According to optB88-vdW, a (001) film of ScPdIn2 (about 11 Å thick (on the ordered crystal's own axes)) has an E_vac − EF of 3.9 eV.
According to MS-PBEl, the (1 1 0) face of HfGe (hafnium germanide) (space group Cmcm, no. 63) (10.4 Å thick film) has an E_vac − EF of 3.1 eV.
According to r2SCAN, the (112̄0) face of Au-Sn-Bi compound Au₂SnBi (space group P6̄m2, no. 187) (4.5 Å thick film) has an E_vac − EF of 4.1 eV.
At the HSE06 level, a (001) film of Ba3Pd3Cu (about 15 Å thick (on the ordered crystal's own axes)) shows an E_vac − EF of 2.4 eV.
At the BEEF-vdW level, the (112̄0) face of V-Fe compound V₂Fe (space group P3̄m1, no. 164) (8.1 Å thick film) shows an E_vac − EF of 4.8 eV.
According to r2SCAN, a film, in (010) orientation, of PtCoGe (platinum cobalt germanide) (approximately 9 Å thick, indexed in the ordered unit cell, with Ru on the outermost Co sites) (remark: doubtful) has an E_vac − EF of 4.8 eV.
According to r2SCAN, the (0 1 0) face of V-Mo-Al compound V₃Mo₃Al (space group P1̄, no. 2) (11.3 Å thick film) has an E_vac − EF of 4.2 eV.
At the HSE06 level, the (1 1 0) face of V-Mo-Mn compound V₂MoMn (space group F4̄3m, no. 216) (4.2 Å thick film) shows an E_vac − EF of 4.6 eV.